Cs2KRuCl6 (Fm-3m, #225); r2SCAN+rVV10; other spins edge below the valence band top: 0.36 eV; other spins edge above the conduction band bottom: 1.20 eV
Mg2PtAl3 (P63/mmc, #194); r2SCAN meta-GGA; plasma frequency: 5.18 eV; rms Fermi velocity: 8.19 ×10⁵ m/s; resistivity times mean free path: 15.5 ×10⁻¹⁶ Ω m²; lowest plasma frequency: 4.68 eV; highest plasma frequency: 5.41 eV; resistivity times mean free path along best axis: 14.9 ×10⁻¹⁶ Ω m²